Crystal	Space group	Case	Functional	Remark	Energy relative to the unstrained structure [meV per atom]
NbZrCN	P4/mmm	-1.5% uniaxial strain along [100], other dimensions held	r²SCAN	doubtful: it includes the strain energy of another functional's geometry	13.45